Formula & Symmetry & Case & Functional & Remark & Result & experiment \\
\hline
In3BN2P2 & P-4m2, No. 115 & -0.75% (001) biaxial strain & PBEsol+D3 & - & density of electronic states g(E) within roughly 0.2 eV on either side of the Fermi level 0.124 states/eV per atom & - \\
La3Y3Zn3AlTl2 & Imm2, No. 44 & - & DFT-HSE06 & - & calculated Eg 0.00 eV & - \\
rock salt zinc telluride & Fm-3m, No. 225 & - & DFT-PBEsol & doubtful & mean Fermi speed 6.783 10⁵ m/s & - \\
RbHgF & P4/nmm & - & LMBJ & - & calculated Eg 1.85 eV & - \\
Ba4PtP & P2/m, No. 10 & +1% (010) biaxial strain & DFT-PBEsol & - & lowest ω_opt(Γ) (< 0 if imaginary) 44.37 1/cm & - \\
CaInVF6 & P312, No. 149 & - & PET-OMat-S (machine-learned potential) & - & bulk modulus B0 27 GPa & - \\
scandium(III) selenide (Sc2Se3) & R-3m, No. 166 & - & r2SCAN+rVV10 & - & calculated Eg 1.50 eV & Sc2Se3 (Fddd): band gap = 2.13 eV \\
Sc3CoPt2 & P4/mmm, No. 123 & - & rev-vdW-DF2 & - & density of electronic states g(E) within roughly 0.4 eV on either side of the Fermi level 0.608 states/eV per atom; spin polarization around the Fermi energy 0.22 %; max. atomic spin moment ms 0.678 μ_B & - \\
W2NiAl3 & R-3m, No. 166 & - & r2SCAN+rVV10 & - & E_form -0.28 eV/atom & - \\
MgCd2Te3 & P3m1, No. 156 & - & DFT-PBEsol & - & E_form -0.53 eV/atom & - \\
PbF3 & Fm-3m, No. 225 & - & WC & - & E_form -2.09 eV/atom & - \\
Sn2TiS3Se3 & P3m1 & at 2 GPa & PBEsol+DMFT & - & calculated Eg 0.32 eV & - \\
La3AlS & Pm-3m, No. 221 & in the La3ScS lattice & DFT (LDA) & - & density of electronic states g(E) within roughly 0.2 eV on either side of the Fermi level 0.651 states/eV per atom & - \\
HgZnCdSe3 & Cc, No. 9 & under uniaxial strain of +2% in the [010] direction, other dimensions fixed & PET-OMat-S (machine-learned potential) & - & lowest ω_opt(Γ) (< 0 if imaginary) 28.66 1/cm & - \\
Lu2SSeH2 & P-3m1, No. 164 & - & MACE-MPA-0+D3(BJ) (machine-learned potential) & - & bulk modulus B0 99 GPa & - \\
VSb2 & I4/mcm & -1% biaxial strain in the (110) plane & PET-OMat-S (machine-learned potential) & - & strain energy 2.354 meV/atom; mean in-plane stress σ∥ (positive = tensile) -1.895 GPa & - \\